HSE06 predicts that AgInGeS4 (space group #82) has a wavenumber of the most intense infrared band (HSE06) of 307 cm-1, an IR intensity of the strongest mode (HSE06) of 646 km/mol per formula unit, a volume-normalized sum of all IR mode intensities calculated with HSE06 of 10.90 km/mol per Å³, a relative contribution of the most intense peak to the total infrared intensity at the HSE06 level of 34 % and a frequency of the highest optical mode at Γ calculated with the HSE06 hybrid functional, neglecting LO–TO splitting of 400 cm-1.